DFT results

With r²SCAN+D3(BJ), we obtain for monoclinic Mo3NbS7Se in Pm (ε_biax = +3% in the (001) plane, all other strains zero) a density of states N(E) averaged over approximately E_F ± 0.4 eV of 0.263 states/eV per atom, a strain energy of 26.08 meV/atom and a mean biaxial stress (tension positive) of 7.348 GPa.
With PBE, we obtain for tetragonal FeTa2Mn in P4/mmm a magnetization M of 0.18 μ_B/atom.
Calculations on MnFePt in Fmm2 (-4.5% uniaxial strain along [001], other dimensions held) with PBE (remark: doubtful) yield a strain energy of 22.00 meV/atom.
With HSE06@PBE, we obtain for LiNbO2S in Cc (+2.25% biaxial strain in the (001) plane) a calculated band gap of 1.70 eV.